First-principles data

DFT-HSE06 gives H interstitial near the nitrided SiO2/4H-SiC interface on the polar (0001) and (000-1) faces (1.0 Å into the amorphous SiO2 from interface 2, the C face, (000-1), of 4H-SiC against nitrided SiO2, bonded to 1 O at charge +1, bonded to 1 O at charge -1) (remark: one site in one model; the H stays a proton, with its electrons on the stack's own atoms; this method missed its lab check) an isotropic C-13 hyperfine coupling of the atom with the most spin (charge state 0) of 117.2 MHz.